Calculated properties

crystal; space group; system; method; remark; result; expt.
VBi2CuO6; C2/m; -; optB88-vdW; doubtful: it includes the strain energy of another functional's geometry; ΔHf -1.6 eV/atom; -
NiPt2Sc; P4/mmm; -; r²SCAN+SOC; -; net spin moment 0.2 μB/atom; -
GeSi3; R3m; -; GFN1-xTB (tight binding); -; frequency of the lowest Γ-point optical mode (negative values denote imaginary frequencies) 60.11 cm⁻¹; -
Rb3BAs2; C2/c; under an applied pressure of 3 GPa; DFT (PBEsol); -; frequency of the lowest Γ-point optical mode (negative values denote imaginary frequencies) 45.16 cm⁻¹; -
BiInO4; Cmmm; under biaxial strain of +1.5% in the (001) plane, other dimensions fixed; DFT (PBEsol); -; "strain energy Es 5.404 meV atom⁻¹; direction-averaged in-plane stress σip (positive for tension) 4.129 GPa"; -
ZnHg3Se4; R3m; +1% equibiaxial strain in (11-20); DFT (PBEsol); -; "strain energy Es 1.347 meV atom⁻¹; direction-averaged in-plane stress σip (positive for tension) 0.807 GPa"; -
AlB3N4; Cm; -0.8% uniaxial strain along [100]; vdW-DF-C09; -; "strain energy Es 0.344 meV atom⁻¹; longitudinal stress in uniaxial tension (+) or compression (−) -1.643 GPa"; -
SnPb5S5Se; P3m1; +3.6% equibiaxial strain in (0001); r2SCAN meta-GGA; -; ε⊥ (normal to the (0001) plane) -3.794 %; -
Zr2Si3C4Ge; R3m; under an applied pressure of 6 GPa; DFT (PBEsol); without LO-TO splitting; highest-frequency Γ mode without LO–TO splitting 849 cm⁻¹; -
SnNbS2Se2; P-3m1; -1.2% equibiaxial strain in (0001); r2SCAN meta-GGA; -; density of states N(E) averaged over approximately EF ± 0.2 eV 0.342 states/eV per atom; -
Sn2CdCaO6; Imm2; -; DFT (PBEsol); -; electron effective mass m* 0.24 mₑ; -
RuFeSi8; Cmmm; -; HSE06 hybrid DFT; -; theoretical electronic band gap 0.0 eV; -
LiNa3Se2; P-4m2; -; r2SCAN meta-GGA; -; theoretical electronic band gap 2.9 eV; -
Rh2SrB2N; I4/mmm; -; r2SCAN meta-GGA; -; frequency of the lowest Γ-point optical mode (negative values denote imaginary frequencies) 126.7 cm⁻¹; -
KH2I; P21/m; -; HSE06+D3; -; theoretical electronic band gap 5.4 eV; -
SnGe; Imm2; -; optB88-vdW; -; density of states N(E) averaged over approximately EF ± 0.2 eV 0.038 states/eV per atom; -
CoMgSb; F-43m; -; DFT (PBEsol); -; "density of states N(E) averaged over approximately EF ± 0.2 eV 0.889 states/eV per atom; average Fermi velocity 4.488 10⁵ m/s; GH 47.38 GPa; E_VRH 122.5 GPa; single-crystal elastic constant C11 168.5 GPa; single-crystal elastic constant C12 63.84 GPa"; -
V4Pt; C2/m; -; MACE-MPA-0 (machine-learned potential); -; "GH 74.56 GPa; E_VRH 200.1 GPa; polycrystalline Poisson's ratio ν (Hill average) 0.342; longitudinal sound speed in the polycrystalline material 5.687 km s⁻¹; transverse elastic wave velocity in the polycrystal 2.786 km s⁻¹; θD^el 388.5 K"; -
Cu2Ga2Se3S; C2; -; MS-B86bl; -; electron effective mass m* 0.07 mₑ; -
AuCoPd2; P4/mmm; -; r2SCAN meta-GGA; without LO-TO splitting; highest-frequency Γ mode without LO–TO splitting 237 cm⁻¹; -
GaPSe4; P-42c; -; HSEsol+SOC; -; theoretical direct band gap 2.679 eV; -
AlTa2C MAX phase; P63/mmc; -; r2SCAN meta-GGA; -; "ab-plane electron-phonon resistivity at room temperature 9.847 μΩ cm; phonon-induced electrical resistivity in the c direction at room temperature 53.47 μΩ cm; e-ph coupling constant 0.319; electron mean free path at room temperature 10.76 nm"; resistivity 25.6 μΩ cm (ceramic), resistivity 23 μΩ cm (273 K)
GaInSTe; P-3m1; -1% equibiaxial strain in (0001); PET-MAD-S 1.6+D3(BJ) (machine-learned potential); -; atomic volume 28 A^3/atom; -
NiIrWSi3; Pmm2; -; SG4; -; atomic volume 15 A^3/atom; -
Sn4S5Se3; P3m1; -; BEEF-vdW; doubtful: it relaxed to a cell whose proportions differ from the given one's by over 8%; ΔHf -0.4 eV/atom; -
Li2SrS2; P-3m1; -; r²SCAN+rVV10; -; orientationally averaged effective hole mass (harmonic average) 0.662 mₑ; -
MgRb2CsBr5; Immm; -; r²SCAN+D3(BJ)-ATM; -; "frequency of the lowest Γ-point optical mode (negative values denote imaginary frequencies) 40.37 cm⁻¹; ε∞ (isotropic average) 2.686; direction-averaged n(0) 1.639"; -
SnCa2Se3; P-3m1; -; DFT (PBEsol); doubtful; "ε∞ (isotropic average) 8.414; average lattice thermal conductivity at room temperature 2.641 W/mK; κL (⊥ c, 300 K) 2.663 W/mK; c-axis component of the lattice thermal conductivity tensor at room temperature 2.598 W/mK; average lattice thermal conductivity of the isotopically pure crystal at room temperature 2.695 W/mK; direction-averaged n(0) 2.901"; -
PtSn2S3Se3; P3m1; under an applied pressure of 2 GPa; PET-OMAD-S+D3(BJ) (machine-learned potential); doubtful: it relaxed to a cell whose proportions differ from the given one's by over 8%; atomic volume 20 A^3/atom; -
Al2CuAuO4; P-6m2; -; LAK; -; ΔHf -2.3 eV/atom; -
Zr2TiMgC; P4/mmm; -; MS-B86bl; -; atomic volume 18 A^3/atom; -
vacancy-ordered double perovskite rubidium hexachlorostannate(IV); -; under uniaxial strain of +1% in the [001] direction; MACE-MPA-0 (machine-learned potential); -; "strain energy Es 0.092 meV atom⁻¹; longitudinal stress in uniaxial tension (+) or compression (−) 0.096 GPa"; -